r2SCAN+rVV10 run on LaF3 (0001) surface, ligand transfer F* + ZrCl4 → Cl* + ZrFCl3, which hands Cl to a top La atom (originally bonded to 9 F), lateral cell area of 1.33 nm² finished: ZPE correction to Ea (from the adsorbed state) = -0.01 eV, ZPVE correction to the saddle-point energy relative to isolated reactants = 0.03 eV, ΔZPE_ads (before reaction) = 0.04 eV, zero-point vibrational energy correction to the overall reaction energy, separated reactants to separated products = 0.00 eV
PBEsol run on body-centered cubic Nb, vacancy-assisted diffusion of substitutional Ru on Nb sites, path: the lowest for long-range travel (remark: a loosely converged saddle; an unconfirmed saddle; this method missed its lab check) finished: lowest eigenvalue of the saddle-point elastic dipole tensor relative to the orientation-averaged ground state (positive for lattice expansion) = -2.0 eV, intermediate principal value of the saddle-point elastic dipole tensor relative to the orientation-averaged ground state (positive = expansive) = 2.5 eV, highest principal value of the activation elastic dipole tensor (saddle point minus orientation-averaged ground state, positive for expansion) = 2.5 eV
LDA run on polar orthorhombic (Pca21) ZrO2 with uncompensated vacancies on 3.12% of the O sites, (111) film at +2% biaxial strain, Zr32O62 cell, uniform polarization reversal with oxygen crossing the cation planes, through Pbcm (remark: the same calculation in r2SCAN+rVV10 missed its lab check; real films switch at far lower fields) finished: ideal coercive field from the steepest point of the switching energy profile, forward = 14.8 MV/cm, intrinsic Ec from the steepest slope of the path (backward) = 14.4 MV/cm
HSE06 run on alpha-Al2O3 in R-3c, Ca on Al's site next to N on O's site, in its lowest form at each charge (remark: the supercell may bias an open shell's anisotropy; its two charges lie on unlike sites or axes; not checked against measurements) finished: (0/-1) charge transition level above the VBM at -1.5% hydrostatic volume change = 2.304 eV, (0/-1) charge transition level above the VBM at +1.5% hydrostatic volume change = 2.285 eV, (0/-1) charge transition level above the VBM at -2% biaxial strain in the (001) plane = 2.429 eV, (0/-1) charge transition level above the VBM at +2% biaxial strain in the (001) plane = 1.977 eV, (0/-1) charge transition level above the VBM at -1% strain under uniaxial stress along [100], most favorable defect orientation = 2.362 eV, (0/-1) charge transition level above the VBM at +1% strain under uniaxial stress along [100], most favorable defect orientation = 2.305 eV
harmonic transition-state theory on r2SCAN+rVV10//rev-vdW-DF2 run on *RuF4 → *RuF3 + *F on the Al/Ru-terminated RuAl(110) facet (remark: the same calculation in rev-vdW-DF2 missed its lab check on barriers; the slab's lower magnetic state isn't used) finished: log10 of the reverse rate constant in s⁻¹ at 300 °C, per site at unit coverages = 3.3
r2SCAN with a full core hole run on a-Ga-Zn-O (cation ratio Ga:Zn = 1:2), O atom (neighbours Ga at 1.80 Å (which has 4 O), Ga at 1.89 Å (4 O), Zn at 1.98 Å (4 O)), quenched sample no. 3, free of defects, convolved with a 1 eV broadening function, energies calibrated on the observed peak of ZnO (remark: such values missed their lab check; a learned potential made the glass) finished: E_onset (O K-edge, σ = 0.25 Mb) = 532.48 eV, center of gravity of the O K-edge absorption from 528 to 548 eV = 538.89 eV, position of the 1st of 2 absorption peaks at the O K edge = 537.3 eV, position of the 2nd of 2 oxygen K-edge absorption peaks = 546.2 eV
r2SCAN-D4/SMD//B3LYP-D4 run on rupture of the Si–N linkage upon OH⁻ attack on SiF3–NHSiH3 (a molecular model of silicon nitride) in aqueous media, plus 2 explicit H2O, etchant conc. 1 M, proceeding associatively (remark: this method missed its lab check; in ωB97M-V/SMD it lies below a neighboring minimum, so is no barrier from that side) finished: ΔG(TS3, Si–N cleavage + H transfer) vs. separated reactants at 25 °C = -36.9 kJ mol⁻¹
LAK on r2SCAN geometries run on a-InGaZnO (In:Ga:Zn = 2:3:1), O atom (neighbours Ga at 1.86 Å (which has 4 O), Ga at 1.91 Å (3 O), In at 2.13 Å (5 O); 2.89 Å from the defect) at an O vacancy holding one H (charge 0; as H on metal; the missing O was bonded to 1 In, 2 Ga and 1 Zn; nearest metals Ga at 1.8 Å, Ga at 2.2 Å, In at 2.4 Å, Zn at 2.9 Å and Ga at 3.6 Å) (remark: not checked against measurements; a learned potential made the glass; it may ionize in a larger cell; this form is never the stable one in HSE06) finished: Fermi contact coupling A_iso of ¹⁷O = -69.0 MHz, ¹⁷O hyperfine coupling Axx (smallest-magnitude principal value) = -58.0 MHz, intermediate-magnitude principal component of the oxygen-17 hyperfine interaction = -59.0 MHz, principal ¹⁷O HFCC (largest in magnitude) = -91.0 MHz
r2SCAN+rVV10 run on OH-terminated α-cristobalite SiO2(101) bearing 4.9 single Si–OH groups per square nanometer, Si atom (in H5O3Si2; bonded to 3 H and Si) of the adsorbed product of the step O-SiH2(SiH3)* + O3 → O-SiH(SiH3)(OOOH)* (earlier: Si3H8 binds at O-H and loses SiH3 as SiH4), coverage = 0.61/nm2 (remark: the product may have lower forms) finished: shortest Si–H bond length = 1.48 Å, distance from Si to its farthest bonded H neighbor = 1.49 Å, bond length d(Si-Si) = 2.35 Å, Δz above the uppermost heavy atom of the adsorbate-free surface = 1.7 Å
optB88-vdW//rev-vdW-DF2 run on reaction 2 Ni(dmap)2(g) + 13 Al(CH3)2Cl(g) → Ni2Al3(s) + 7/2 Al(dmap)(CH3)2(g) + 1/2 Al(dmap)Cl2(g) + 6 Al(CH3)Cl2(g) + 13/2 C2H2(g) + 13 H2(g), dmap: 1-dimethylamino-2-propoxide (remark: this method missed its lab check, putting depositions too far uphill) finished: reaction energy (electronic) = 10.44 eV, ΔG_rxn (200 °C, each gas at 1 bar) = 0.82 eV, ΔG_rxn (300 °C, each gas at 1 bar) = -0.67 eV, ΔG_rxn (400 °C, each gas at 1 bar) = -2.21 eV
HSE06-D3(BJ)//r2SCAN+rVV10 run on Si0.5Ge0.5(100)-(2×1), with one H on each dimer atom, etch step (*Ge)(*Si)(*SiH)GeH + HCl(g) → (*Si)(*SiH)GeHCl + *GeH (HCl breaking the Ge-Ge back bond), at the Ge that starts bonded to H at 1.54, Si at 2.40, Si at 2.46 and Ge at 2.44 Å, whose 2.44 Å bond breaks, 1.22 nm² cell (remark: its k-points omit Γ, so the gap may be too wide; one random arrangement of the alloy) finished: calculated band gap of the thin slab before the reaction step, including surface states = 2.07 eV, pre-reaction highest occupied energy level of the slab with respect to vacuum = -5.26 eV, lowest unoccupied orbital energy of the initial slab on the absolute vacuum scale = -3.19 eV, calculated E_LUMO − E_HOMO of the reacted thin slab (surface states counted, any gas product removed) = 2.17 eV, highest occupied energy level of the slab relative to vacuum after the reaction step and removal of any gaseous product = -5.60 eV, slab LUMO energy vs. vacuum after reaction, with any gas-phase product removed = -3.43 eV
RPBE ΔSCF on r2SCAN+rVV10 geometries run on Ir(111), with a quarter layer of O in fcc hollows (2×2), N atom (bonded to O and Co, and to Ir of the surface) of intact adsorbed Co(CO)3(NO), coverage 0.98 per nm² (remark: its lab check passed, but had no case like this; partly dissociated, with a bond stretched by over 18%; at best metastable, as a reacted form is lower) finished: EB(N 1s) (EF = 0, calibrated to one experimental line) = 399.80 eV